{"compound": "Mo(110) surface with a 1/2 ML (2×1) oxygen overlayer in threefold sites", "system": "C atom (in C2H5; bonded to 2 H and C, and to 2 Mo of the surface) of reacted GaEt3 (split into C4H10Ga (on O) and C2H5 (on Mo)), coverage 0.89 per nm²", "method": "RPBE ΔSCF on r2SCAN+rVV10 geometries", "remark": "not checked against measurements; other products may be lower", "core-level C 1s binding-energy shift (relative to C bonded to 2 H, C and Ga in gaseous GaEt3, after adding the adsorbate-free surface's work function) [eV]": -0.88}
{"compound": "gas-phase abstraction Cu(acac)2 + H → Cu(CH3C(O)CHC(CH2)O)(acac) + H2", "system": "acac: acetylacetonate", "method": "ωB97M-V//ωB97X-D3(BJ)", "remark": "this method missed its lab check on transition metals' reaction enthalpies", "molar reaction enthalpy Δ_rH at T = 298 K [kJ mol⁻¹]": -35.2, "reaction Gibbs free energy (T = 100 °C, p = 1 bar) [kJ mol⁻¹]": -45.8, "reaction Gibbs free energy (T = 200 °C, p = 1 bar) [kJ mol⁻¹]": -49.1, "reaction Gibbs free energy (T = 300 °C, p = 1 bar) [kJ mol⁻¹]": -52.5, "reaction Gibbs free energy (T = 400 °C, p = 1 bar) [kJ mol⁻¹]": -56.1}
{"compound": "monoclinic O2Zr", "space_group": "P21/c", "system": "oxygen divacancy, charge +1, spin 1/2, on the O site with 4 Zr at a mean 2.21 Å and the O site with 3 Zr at a mean 2.09 Å, about C1 symmetry, nucleus: Zr with 6 O at 2.05 to 2.18 Å, 4.14 Å from the atom with the most spin", "method": "DD-PBE0 on HSE06 geometries", "remark": "hardly checked against measurements for such a metal; much of the isotropic part may be the PAW potential's error; the isotropic part is numerically unsure by about 3 MHz; the orbital term is left out, and may be large; the isotropic part lacks core polarization", "⁹¹Zr isotropic hyperfine coupling constant [MHz]": -50.8}
{"compound": "MgO", "system": "tin-on-magnesium substitution, in its lowest form at each charge", "method": "HSE06", "remark": "not checked against measurements", "triply degenerate eigenvalue of the elastic dipole tensor (q = 0, > 0 for dilatation of the crystal) [eV]": 18.0}
{"compound": "α-cristobalite SiO2(101) with 4.9 single silanols per nm²", "system": "reaction O-HfCl3* + tBuOH → O-HfCl2(OtBu)* + HCl (co-reactant's ligand exchange; following O-H* + HfCl4 → O-HfCl3* + HCl; the grafted Hf is bonded to one O and one OH of the surface), 1.63 nm² cell", "method": "transition-state theory on r2SCAN+rVV10", "remark": "this method missed its lab check on barriers; the products lie above the transition state", "common logarithm of the rate constant in s⁻¹ for the adsorbed reactant to cross the barrier at 100 °C": 2.6, "common logarithm of the rate constant in s⁻¹ for the adsorbed reactant to cross the barrier at 200 °C": 4.6, "common logarithm of the rate constant in s⁻¹ for the adsorbed reactant to cross the barrier at 300 °C": 6.0, "common logarithm of the rate constant in s⁻¹ for the adsorbed reactant to cross the barrier at 400 °C": 6.9}
{"compound": "process VF(g) + e⁻ → V⁺(g) + F(g) + 2e⁻", "method": "B2GP-PLYP-D3(BJ)//ωB97X-D3(BJ)", "remark": "not checked against measurements", "thermodynamic energy threshold E_thr at 0 K [eV]": 12.15}
{"compound": "amorphous mixed oxide of indium, gallium and zinc in the atomic proportions 2:1:2", "system": "In atom (neighbours O at 2.11, 2.19, 2.24, 2.26 and 2.27 Å; H at 1.86 Å; nearest metal In at 3.26 Å; 1.86 Å from the defect) at interstitial H (charge -1; as H on metal; nearest metals In at 1.9 Å, In at 2.0 Å, Zn at 3.1 Å, Zn at 3.3 Å and Zn at 3.5 Å)", "method": "HSE06 on r2SCAN geometries", "remark": "such values missed their lab check, which had only other elements; a learned potential made the glass; usually not the lowest form at this charge; includes a lasting rearrangement of the glass; the sign means little, as η is near 1", "nuclear quadrupole interaction constant C_Q(¹¹⁵In) [MHz]": 124, "EFG asymmetry parameter η": 0.91}
{"compound": "gas-phase ion-pair formation e⁻ + RhCp(CO)(N2) → Rh(CO)(N2)⁺ + Cp⁻ + e⁻", "method": "B2GP-PLYP-D3(BJ)//ωB97X-D3(BJ)", "remark": "not checked against measurements", "thermodynamic energy threshold E_thr at 0 K [eV]": 9.51}
{"compound": "gas-phase dissociation GeMe2I⁺ → GeMe2 + I⁺", "method": "ωB97M-V//ωB97X-D3(BJ)", "remark": "not checked against measurements; a structure keeps a stray imaginary mode", "fragmentation energy at 0 K [eV]": 5.34}
{"compound": "bare NiSi(010), in the setting Pnma, whose b is the shortest axis", "system": "Cl atom (bonded to Mo, and to Si of the surface) of intact adsorbed MoO2Cl2, coverage 0.89 per nm²", "method": "r2SCAN+rVV10", "remark": "the thin slab distorts; the surface is metastable, as it has a lower form", "bond distance R(Cl–Mo) [angstrom]": 2.65, "bond length between adsorbate Cl and surface Si [angstrom]": 2.17, "height above the topmost non-hydrogen atom of the adsorbate-free surface [angstrom]": 2.1}
{"compound": "the gas-phase ion-pair formation e⁻ + NBr → N⁺ + Br⁻ + e⁻", "method": "B2GP-PLYP-D3(BJ)//ωB97X-D3(BJ)", "remark": "not checked against measurements", "thermodynamic energy threshold E_thr at 0 K [eV]": 13.30}
{"compound": "hexagonal wurtzite Al0.67Sc0.33N with a cation-site Ca fraction of 2.08% and an anion-site O fraction of 2.08%", "system": "stress-free, one quasi-random Al31Sc16CaN47O cell", "method": "LDA", "remark": "not checked against measurements", "lattice parameter a [angstrom]": 3.263, "c [angstrom]": 4.903}
{"compound": "S at the Σ3 (112)[1-10] symmetric tilt grain boundary in fcc Ir", "system": "one solute atom per 0.72 nm²", "method": "PBEsol", "remark": "only its sign in r2SCAN was checked against measurements", "ΔW_sep per solute atom (Rice-Wang), as-cleaved solute site, negative for embrittlement [eV]": -2.20}
{"compound": "clean Ru(0001)", "system": "reaction [C6H13S]* + Ru(EtCp)2 → EtCp* + [C6H13S]Ru(EtCp) (Ru(EtCp)2 = bis(ethylcyclopentadienyl)ruthenium) at a full inhibitor layer of hexanethiol (bound by HexSH → C6H13S* + ½ H2; 5.7 per nm²), 1.57 nm² cell, gas at 10 Pa", "method": "transition-state theory on optB88-vdW//r2SCAN+rVV10", "remark": "not checked against measurements; an inhibitor lifts off the surface, over an unknown barrier; from a constrained structure, not a true saddle; the final products' energy is unknown; with estimated vibrations", "log10 of the net turnover frequency in s⁻¹ at 150 °C, neglecting competing reactions": -78.1, "log10 of the net turnover frequency in s⁻¹ at 250 °C, neglecting competing reactions": -63.5, "log10 of the net turnover frequency in s⁻¹ at 350 °C, neglecting competing reactions": -53.5}
{"compound": "freestanding (110)-oriented tetragonal Hf0.5Zr0.5O2 (P42/nmc) thin film with a thickness of 6 cation layers", "system": "indexed on a 3.6 × 3.6 × 5.2 Å cell, Hf and Zr in alternate planes, with 1 × (O replaced by NH) on each face per 26 Å² cell", "method": "HSE06 on r2SCAN+rVV10 geometries", "remark": "not checked against measurements; it may have no barrier to the lower form; sensitive to the arrangement of H; only metastable; the k-mesh can miss a band edge", "mean ionization potential (IP) of the top and bottom surfaces [eV]": 6.30, "E_ea averaged over the two sides [eV]": 2.30, "calculated band-gap energy (counting any surface states) [eV]": 4.00}
{"compound": "cleavage of the ZrF2Cl–F bond in gas-phase ZrF3Cl", "method": "B2GP-PLYP-D3(BJ)//ωB97X-D3(BJ)", "remark": "not checked against measurements", "energy required to break the bond at T = 0 K [eV]": 6.63}
{"compound": "the reaction CH3CH* → CH2CH* + H* on Si-terminated tetragonal WSi2(112)", "method": "harmonic transition-state theory on RPBE//rev-vdW-DF2", "remark": "the surface itself rearranges", "base-10 logarithm of the forward reaction rate constant in s⁻¹ at 200 °C": 1.7, "base-10 logarithm of the forward reaction rate constant in s⁻¹ at 300 °C": 3.6, "base-10 logarithm of the forward reaction rate constant in s⁻¹ at 400 °C": 5.0}
{"compound": "Al(111) with one Al atom 4.7 Å below the surface replaced by Mg", "method": "rev-vdW-DF2", "height h of Mg above the top atoms of the bare surface [angstrom]": -4.71, "Mg offset from the lattice site [angstrom]": 0.01, "closest magnesium–aluminum contact distance [angstrom]": 2.87, "atoms-in-molecules (AIM) charge of magnesium [e]": 1.44, "largest atomic displacement in the host lattice [angstrom]": 0.06}
{"compound": "aqueous species Ru(C2H3N3)2(H2O)4³⁺", "system": "octahedral, doublet, ligand bound by 2 ring N, protonated at ring N ×2; ligand, in any protonation state: 1,2,4-triazole", "method": "B3LYP-D4/C-PCM with no outer waters", "O–H bond length of the H with the most positive partial charge [angstrom]": 0.973, "E_ZPE [kJ mol⁻¹]": 599.7, "ruthenium coordination number (CN)": 6}
{"compound": "HCl* on Al-terminated Al3Ta(110)", "method": "RPBE//rev-vdW-DF2", "remark": "the same calculation in rev-vdW-DF2 missed its lab check", "ΔE_ads (negative for stable adsorption) [eV]": -0.05}
{"compound": "GaInO4Zn", "space_group": "P2/m", "system": "tin-on-indium substitution complexed with a zinc-on-gallium antisite defect, Ga and Zn ordered in rows, charge +1, spin 1/2, on the In site with 6 O at a mean 2.19 Å, about Cs symmetry, nucleus: Ga with 5 O at 1.89 to 2.00 Å, 1.94 Å from the atom with the most spin", "method": "DD-PBE0 on HSE06 geometries", "⁶⁹Ga nuclear quadrupole coupling eQV_zz/h [MHz]": 23.7, "net unpaired spin inside the atomic Voronoi polyhedron [electrons]": -0.011}
{"compound": "otherwise H-covered Si(001)-2×1", "system": "reaction SiHCl3(g) → SiHCl2* + Cl* (dissociative adsorption; SiHCl2 goes to the Ge atom and Cl to the Si atom) at the two atoms of one dimer (bare Si and bare Ge), 2.36 nm² cell", "method": "RPBE//r2SCAN+rVV10", "remark": "not checked against measurements", "adsorption energy of the reactant before it reacts (negative values mean binding) [eV]": 0.16, "reaction energy ΔE, separated reactants → product [eV]": -1.22}
{"compound": "gaseous Fe(CO)(NO)2", "system": "name: carbonyldinitrosyliron", "method": "r2SCAN-D4//ωB97X-D3(BJ)", "remark": "not checked against measurements", "IE_v [eV]": 8.03, "ionization energy (adiabatic) [eV]": 7.79, "electron affinity (vertical) [eV]": 1.55, "AEA [eV]": 1.76, "VDE of the anion [eV]": 1.75}
{"compound": "hydroxylated h-La2O3(0001) (10.0 OH nm⁻²)", "system": "band of the O-H stretch of weakly hydrogen-bonded OH bonded to three La (one mode per cell), 1.2 nm² cell", "method": "PBEsol", "remark": "not checked against measurements; one of several forms of this termination; rough, from few k-points", "sum of the two in-plane components of the infrared intensity per cell [km/mol]": 61}